Crystal & Symmetry & System & Method & Remark & Result \\
\hline
W2TiO8 & P-3m1, No. 164 & - & HSE06+D3 & - & calculated minimum direct band gap 4.091 eV \\
Ga2InBP4 & R3m, No. 160 & (0001)-plane biaxial strain: +1% & LDA & - & E_strain 2.186 meV/atom; half-trace of the in-plane stress tensor (compression negative) 1.826 GPa \\
HgW8 & I4/mmm, No. 139 & lattice parameters set to Ta8Hg values & GGA-PBEsol & - & softest optical mode frequency at q = 0 (negative if unstable) 28.18 cm⁻¹ \\
B3Al2As4Sb & R3m, No. 160 & - & GGA-PBEsol & - & volume per atom 18.0 Å³/atom \\
Ga2Te2Se & I41md, No. 109 & - & WC & - & volume per atom 34.0 Å³/atom \\
Pb3SnSTeSe2 & Pmm2, No. 25 & - & LDA & doubtful: it includes the strain energy of another functional's geometry & energy relative to the composition-weighted average of SnPb3STe3 and SnPb3SSe3 in their Pmm2 forms 12.52 meV/atom \\
NiCr & P4/mmm, No. 123 & - & HISS & - & calculated band gap 0.00 eV \\
GaAgSTe & I212121, No. 24 & lattice parameters set to AgInSTe values & LC-ωPBE & - & calculated minimum direct band gap 5.580 eV \\